Computed values

r²SCAN predicts that Rh₄Pt₅Cu intermetallic (space group #123) has a real part of the dielectric function at 633 nm of -25 and an ε″(633 nm) of 26.

r²SCAN gives VRh₄Pt₄ intermetallic (space group #139) a real part of the dielectric function at 633 nm of -31 and an ε″(633 nm) of 38.

r²SCAN predicts that MgNiAs (magnesium nickel arsenide) (space group #166) has a real part of the dielectric function at 633 nm of 4.4 and an ε″(633 nm) of 10.

r²SCAN predicts that Ca₂Ni₃ZnGe₄ (calcium nickel zinc germanide) (space group #115) has a real part of the dielectric function at 633 nm of -5.7 and an ε″(633 nm) of 11.

r²SCAN gives MoNi₂Rh intermetallic (space group #25) a real part of the dielectric function at 633 nm of 6.5 and an ε″(633 nm) of 46.

r²SCAN gives Ca₂Cu₃Ge₂ (calcium copper germanide) (space group #12) a real part of the dielectric function at 633 nm of -5.0 and an ε″(633 nm) of 17.

r²SCAN predicts that CuAu5 (space group P-62m) has a real part of the dielectric function at 633 nm of -8.3 and an ε″(633 nm) of 8.1.

r²SCAN gives Hf2TiC3 (space group Pnma) a real part of the dielectric function at 633 nm of 4.7 and an ε″(633 nm) of 16.

r²SCAN predicts that SrPd₂P (strontium palladium phosphide) (space group #62) has a real part of the dielectric function at 633 nm of 7.8 and an ε″(633 nm) of 14.

r²SCAN gives MnRh₃ intermetallic (space group #221) a real part of the dielectric function at 633 nm of -23 and an ε″(633 nm) of 30.

r²SCAN gives LaRhAs (lanthanum rhodium arsenide) (space group #194) a real part of the dielectric function at 633 nm of 2.3 and an ε″(633 nm) of 12.

r²SCAN predicts that SrScSn intermetallic (space group #129) has a real part of the dielectric function at 633 nm of 7.2 and an ε″(633 nm) of 15.